Computed values

With LDA, we obtain for cubic TiSi2 in Fm-3m a N(E) within ~0.2 eV of EF of 1.155 states/eV per atom, a mean carrier speed at the Fermi energy of 3.303 10⁵ m/s and a maximum local spin moment of 0.000 μ_B. Calculations on tetragonal Sr2TiSnO6 in I4/m with optB88-vdW (remark: doubtful) yield a harmonic mean of the directional hole effective masses of 1.874 m_0. Calculations on tetragonal Fe2Co2Mn in I4mm with PBE yield a calculated energy band gap of 0.00 eV. Calculations on In2GaAsSb2 in Imm2 with PET-OMat-S (machine-learned potential) yield a lowest ω_opt(Γ) (< 0 if imaginary) of 41.87 cm-1. With PBEsol, we obtain for CuPt-ordered Ga2PAs in R3m an a-axis lattice constant of 3.922 Å, a cell parameter along the c axis of 19.22 Å, a density ρ of 4.773 g/cm³ and a mean NN distance of 2.379 Å. Calculations on NaCl-type YSb with PBEsol yield a bulk modulus of 65 GPa. In the lab, it shows a bulk modulus of 58 GPa. Calculations on tetragonal Ba2ZrSnO6 in P4/mmm (+2.4% biaxial strain in the (001) plane, other dimensions held) with MACE-MPA-0 (machine-learned potential) yield an E(ε) − E(0) of 16.62 meV/atom and an average in-plane normal stress (+ tensile, − compressive) of 6.863 GPa. Calculations on tetragonal InLiO in P-42m with PBE yield a N(E) within ~0.4 eV of EF of 0.300 states/eV per atom. Calculations on trigonal BeZnO2 in P3m1 with PBEsol (remark: doubtful: it includes the strain energy of another functional's geometry) yield a heat of formation of -1.97 eV atom⁻¹. With PET-OMAD-S (machine-learned potential), we obtain for trigonal Al2NP in P3m1 (+2.4% uniaxial strain along [1-100], other dimensions held) a lowest ω_opt(Γ) (< 0 if imaginary) of 141.2 cm-1. With PBEsol, we obtain for orthorhombic Au3In5Sn3Sb in Amm2 a distance from antimony to the furthest atom in its first coordination sphere of 3.141 Å. With LDA, we obtain for cubic ZrVMnOs in F-43m a N(E) within ~0.4 eV of EF of 0.527 states/eV per atom. Calculations on orthorhombic Si2CGe in Pmm2 with LDA yield a heat of formation of 0.39 eV atom⁻¹. With AM05, we obtain for tetragonal CaZn2Ga2 in P4/nmm a heat of formation of -0.34 eV atom⁻¹. Calculations on rhombohedral Fe3SnGe in R3m (-0.75% biaxial strain in the (0001) plane) with PBE yield a N(E) within ~0.2 eV of EF of 0.558 states/eV per atom, a spin polarization P close to the Fermi level of 14.47 %, a maximum local spin moment of 2.123 μ_B, an E(ε) − E(0) of 1.672 meV/atom and an average in-plane normal stress (+ tensile, − compressive) of -2.328 GPa. Calculations on trigonal W2Mo2SSe7 in P3m1 (-1% biaxial strain in the (0001) plane) with GFN1-xTB (tight binding) yield a calculated energy band gap of 0.99 eV.